Calculated properties

When Nb at the W position (Nb_{W}) in WMoPd4 in P4/mmm, No. 123 (1 of 9 replaced) is calculated with GGA-PBEsol (remark: doubtful), the substitutional energy is -0.8 eV.
When As at the S position (As_{S}) (site 4 of 4) in Ta2NbWS8 in Pmm2, No. 25 (1 of 32 replaced) is calculated with rVV10, the substitutional energy is 2.3 eV.
We ran r²SCAN on Ir at the Nb position (Ir_{Nb}) (6-fold site) in Nb3Si2 in P4/mbm, No. 127 (1 of 18 replaced) and found that its substitutional energy is 1.3 eV.
When V substituting for Mo in Bi2MoO6 in P42/mnm (1 in 4) is calculated with GGA-PBEsol, the substitutional energy is 0.5 eV.
When Mn at the Cr position (Mn_{Cr}) (3-fold site) in Cr23C6 in Fm-3m, No. 225 (1 of 23 replaced) is calculated with PET-OMat-S (machine-learned potential), the substitutional energy is 0.0 eV.
When Se at the O position (Se_{O}) (site 3 of 4) in Fe2Bi5O12 in P-1, No. 2 (1 of 24 replaced) is calculated with r2SCAN+rVV10 (remark: not the ground state; doubtful: it includes the strain energy of another functional's geometry), the substitutional energy is 2.2 eV.
When Cl at the Se position (Cl_{Se}) (3-fold site) in Sr2GeSe4 in Ama2, No. 40 (1 of 16 replaced) is calculated with LDA (remark: doubtful: it includes the strain energy of another functional's geometry), the substitutional energy is -0.3 eV.
We ran PET-OMat-S (machine-learned potential) on Os substituting for Fe in Ta3W2Fe in P4/mmm (1 in 4) and found that its substitutional energy is -0.8 eV.
When I at the S position (I_{S}) (next to 3 Ge) in SnGe6S3Te4 in Cm, No. 8 (1 of 6 replaced) is calculated with GGA-PBEsol, the substitutional energy is 0.6 eV.
We ran HSE06 on Au at the Pt position (Au_{Pt}) in RuPtAl2 in P4/mmm, No. 123 (1 of 8 replaced) and found that its substitutional energy is 2.1 eV.
We ran HSE06 on As at the N position (As_{N}) in MgGeN2 (magnesium germanium nitride) in I-42d, No. 122 (1 of 20 replaced) (remark: doubtful: it includes the strain energy of another functional's geometry) and found that its substitutional energy is 2.9 eV.
When C substituting for Sn in α-Sn in Fd-3m (1 in 32) is calculated with PET-MAD-S 1.6 (machine-learned potential), the substitutional energy is 3.0 eV.
When Br at the Se position (Br_{Se}) (site 2 of 2) in Y8GaSe4S3 in R-3m, No. 166 (1 of 8 replaced) is calculated with r²SCAN, the substitutional energy is 1.5 eV.
When Cd substituting for Zn in Hg3ZnS4 in P-43m (1 in 4) is calculated with r²SCAN, the substitutional energy is 0.3 eV.
We ran HSE06 on Sb at the Sn position (Sb_{Sn}) (site 6 of 6) in Sn3Ge2 in Cm, No. 8 (1 of 18 replaced) (remark: doubtful: it includes the strain energy of another functional's geometry) and found that its substitutional energy is 0.0 eV.
We ran GGA-PBEsol on P substituting for N in Ta4Al2CN in P-3m1 (1 in 4) and found that its substitutional energy is 2.9 eV.